tetragonal CuGaSe2(110)/cubic CuCl(110)
functional: r²SCAN+rVV10 with dielectric-dependent hybrid r²SCAN band edges
remark: this method missed its lab check
valence-band offset (CuGaSe2 minus CuCl): 0.93 eV
conduction-band offset (CuGaSe2 minus CuCl): -0.79 eV

cubic PbSe(100)/hexagonal GdInO3(10-10)
functional: r²SCAN+rVV10 with HSE06 band edges
remark: 4f levels left out
valence-band offset (PbSe minus GdInO3): 2.65 eV

orthorhombic Na2S5(110)/cubic RbGeI3(110)
functional: r²SCAN+rVV10 with HSE06 band edges
valence-band offset (Na2S5 minus RbGeI3): -0.44 eV
conduction-band offset (Na2S5 minus RbGeI3): 1.98 eV

orthorhombic InOF(101)/cubic RbMnF3(110)
functional: r²SCAN+rVV10 with HSE06 band edges
valence-band offset (InOF minus RbMnF3): -1.67 eV
conduction-band offset (InOF minus RbMnF3): -4.01 eV

cubic CoAl2O4(100)/tetragonal BaWO4(001)
functional: r²SCAN+rVV10 with HSE06 band edges
valence-band offset (CoAl2O4 minus BaWO4): 2.01 eV
conduction-band offset (CoAl2O4 minus BaWO4): 0.88 eV

orthorhombic Ca2GeO4(010)/tetragonal CuAlS2(101)
functional: r²SCAN+rVV10 with HSE06 band edges
valence-band offset (Ca2GeO4 minus CuAlS2): -2.98 eV
conduction-band offset (Ca2GeO4 minus CuAlS2): -0.66 eV

R-3m NaTlO2(10-14) on Pmn21 Cu3PSe4(110)
functional: r²SCAN+rVV10 with HSE06 band edges
valence-band offset (NaTlO2 minus Cu3PSe4): -1.53 eV
conduction-band offset (NaTlO2 minus Cu3PSe4): -0.78 eV

tetragonal PbTiO3(100)/orthorhombic FeP2(101)
functional: r²SCAN+rVV10 with HSE06 band edges
valence-band offset (PbTiO3 minus FeP2): -1.13 eV
conduction-band offset (PbTiO3 minus FeP2): 0.11 eV

tetragonal Sr4As2O(001)/cubic ZnSe(110)
functional: r²SCAN+rVV10 with HSE06 band edges
valence-band offset (Sr4As2O minus ZnSe): 1.24 eV
conduction-band offset (Sr4As2O minus ZnSe): 0.64 eV

trigonal Ge3N4(10-10)/tetragonal NdOBr(001)
functional: r²SCAN+rVV10 with HSE06 band edges
remark: 4f levels left out
valence-band offset (Ge3N4 minus NdOBr): 2.07 eV
conduction-band offset (Ge3N4 minus NdOBr): 0.40 eV

F-43m InAs(110) on Pm-3m LaAlO3(110)
functional: r²SCAN+rVV10 with HSE06 band edges
valence-band offset (InAs minus LaAlO3): 2.65 eV
conduction-band offset (InAs minus LaAlO3): -1.93 eV

tetragonal ZnSnSb2(110)/cubic ScPdSb(110)
functional: r²SCAN+rVV10 with HSE06 band edges
valence-band offset (ZnSnSb2 minus ScPdSb): -0.43 eV
conduction-band offset (ZnSnSb2 minus ScPdSb): -0.47 eV

orthorhombic Ca2Ga2O5(010)/orthorhombic TlF(100)
functional: r²SCAN+rVV10 with HSE06 band edges
valence-band offset (Ca2Ga2O5 minus TlF): -0.78 eV
conduction-band offset (Ca2Ga2O5 minus TlF): -0.27 eV

rhombohedral Bi2GeTe4(0001)/hexagonal Si3N4(10-10)
functional: r²SCAN+rVV10 with HSE06 band edges
valence-band offset (Bi2GeTe4 minus Si3N4): 1.31 eV

F-43m GaSb(100) on I-42d CuInTe2(001), fit 2
functional: DFT-HSE06
remark: not checked against measurements
valence-band offset (GaSb minus CuInTe2): 0.01 eV
conduction-band offset (GaSb minus CuInTe2): -0.18 eV

triclinic HfZrO4(101) [baddeleyite (-101)]/cubic ScF3(110)
functional: r²SCAN+rVV10 with HSE06 band edges
valence-band offset (HfZrO4 minus ScF3): 3.85 eV
conduction-band offset (HfZrO4 minus ScF3): 0.43 eV

P-4m2 HgCdTe2(100) [zincblende (110)] on R-3m SrNiF6(10-10)
functional: r²SCAN+rVV10 with HSE06 band edges
valence-band offset (HgCdTe2 minus SrNiF6): 3.11 eV
conduction-band offset (HgCdTe2 minus SrNiF6): -0.29 eV

tetragonal CuBSe2(110)/orthorhombic Rb2ZnCl4(001)
functional: r²SCAN+rVV10 with HSE06 band edges
valence-band offset (CuBSe2 minus Rb2ZnCl4): 3.12 eV
conduction-band offset (CuBSe2 minus Rb2ZnCl4): -0.50 eV

tetragonal CuInSe2(110)/tetragonal CuAlTe2(110), coincidence cell 3
functional: r²SCAN+rVV10 with HSE06 band edges
remark: this method missed its lab check
valence-band offset (CuInSe2 minus CuAlTe2): -0.09 eV
conduction-band offset (CuInSe2 minus CuAlTe2): -1.46 eV

R-3m Ba3Nb2O8(0001) on Fm-3m CdF2(111)
functional: r²SCAN+rVV10 with HSE06 band edges
valence-band offset (Ba3Nb2O8 minus CdF2): 1.75 eV
conduction-band offset (Ba3Nb2O8 minus CdF2): 2.72 eV

I-42d MgGeP2(110) on I-42d AgGaS2(110)
functional: r²SCAN+rVV10 with HSE06 band edges
remark: not checked against measurements
valence-band offset (MgGeP2 minus AgGaS2): 0.41 eV
conduction-band offset (MgGeP2 minus AgGaS2): 0.23 eV

F-43m CdS(100) on Pnma Mg2SiO4(101)
functional: r²SCAN+rVV10 with HSE06 band edges
valence-band offset (CdS minus Mg2SiO4): 1.36 eV
conduction-band offset (CdS minus Mg2SiO4): -3.31 eV

tetragonal PbTiO3(210)/cubic PtAs2(100)
functional: r²SCAN+rVV10 with HSE06 band edges
valence-band offset (PbTiO3 minus PtAs2): -1.48 eV

rhombohedral Ba3W2O9(11-23)/orthorhombic NaMgF3(001)
functional: r²SCAN+rVV10 with HSE06 band edges
valence-band offset (Ba3W2O9 minus NaMgF3): 2.41 eV
conduction-band offset (Ba3W2O9 minus NaMgF3): -2.27 eV